DFT results

compound, space group, system, theory, remark, result
ordered Mg0.125Zn0.875Se, F-43m, "platinum replacing zinc, an ordered alloy, on the 4b site with 4 Se neighbours at a mean 2.47 Å", r2SCAN, -, "net atomic charge of Pt from Bader analysis, defect charge state 0 0.10 e; net atomic charge of Pt from Bader analysis, defect charge state -1 -0.07 e; net atomic charge of Pt from Bader analysis, defect charge state -2 -0.35 e"
tantalum metal, Im-3m, "potassium diffusion by exchange with a vacancy, on Ta's site, paired with a vacancy of Ta", r2SCAN, not checked against measurements, "barrier to long-range 3D migration 1.49 eV; highest saddle-point energy for solute jumps, relative to the most stable solute–vacancy pair 1.49 eV"